Simulation summary

MACE-MPA-0+D3(BJ) (machine-learned potential) run on Na3OCl (Pm-3m), -1% biaxial strain in the (001) plane finished: strain-induced change in total energy = 0.884 meV/atom, mean in-plane stress (negative in compression) = -0.802 GPa
GGA-PBEsol run on MoWSe4, 2D sheet, +0.8% uniaxial strain along a shortest lattice vector finished: strain-induced change in total energy = 0.660 meV/atom, uniaxial stress (tension positive) = 0.920 N/m
rev-vdW-DF2 run on Sn2SSe (Amm2), -3% biaxial strain in the (001) plane finished: strain-induced change in total energy = 19.10 meV/atom, mean in-plane stress (negative in compression) = -3.999 GPa
PET-OMat-S (machine-learned potential) run on L12 Au3Pd (Pm-3m), -1.5% uniaxial strain along [001] finished: strain-induced change in total energy = 0.387 meV/atom, longitudinal stress in uniaxial tension (+) or compression (−) = -0.494 GPa